Computed values

rutile tin(IV) oxide (P42/mnm), point defect O_i, charge +1, spin 1/2, about C1 symmetry, nucleus: Sn with 7 O at 1.94 to 2.34 Å, 2.28 Å from the atom with the most spin
functional: r2SCAN on HSE06 geometries
remark: the isotropic part lacks core polarization
isotropic ¹¹⁹Sn hyperfine coupling a: -16.5 MHz
axial ¹¹⁹Sn hyperfine coupling b (A∥ = a + 2b): 0.47 MHz